Calculated properties

Calculations on BaSrMn4O8 (space group P-31m) with BEEF-vdW (remark: doubtful: it includes the strain energy of another functional's geometry) yield a formation enthalpy of -2.04 eV per atom.
Calculations on AgNaO₂ (space group Pmmm, orthorhombic) with PBEsol yield a formation enthalpy of -0.70 eV per atom.
With r²SCAN, we obtain for Y3As2Bi (space group P-3m1) (P3m1 order with 17% unlike pairs) a formation enthalpy of -1.59 eV per atom.
Calculations on PbCd3S4 (space group Pm) with TM (remark: doubtful: it relaxed to a cell whose proportions differ from the given one's by over 8%) yield a formation enthalpy of -0.52 eV per atom.
With MS-PBEl, we obtain for VRhCoIr (space group Pmmm) (remark: doubtful: it includes the strain energy of another functional's geometry) a formation enthalpy of -0.40 eV per atom.
Calculations on Al₆Ru₂AgCo₆ (space group Fmmm, orthorhombic) with r²SCAN (remark: doubtful: it includes the strain energy of another functional's geometry) yield a formation enthalpy of -0.38 eV per atom.
With BEEF-vdW, we obtain for Pt₅RhMg₆ (space group Cmmm, orthorhombic) a formation enthalpy of -0.81 eV per atom.
With r²SCAN+rVV10, we obtain for ordered Hf₀.₅Zr₀.₅SnSeTe₃ (space group Pm, monoclinic) (remark: doubtful: it includes the strain energy of another functional's geometry) a formation enthalpy of -0.63 eV per atom.